DFT results

We ran HSE06 hybrid DFT on K2CuBiCl6 (Fm-3m) and found that its calculated band gap is 2.05 eV.